Calculated properties

With PBEsol + Kubo-Greenwood, we obtain for IrAl in amorphous form (simulated melt quench, clamped nuclei) (remark: the same calculation in r2SCAN missed its lab check on glasses; a learned potential made the glass) a ρ(T → 0) of 201 μΩ cm.

Calculations on amorphous Ta36Al54N10 (melt-quenched, atoms at rest) with PBEsol + Kubo-Greenwood (remark: the same calculation in r2SCAN missed its lab check on glasses; a learned potential made the glass) yield a ρ(T → 0) of 192 μΩ cm.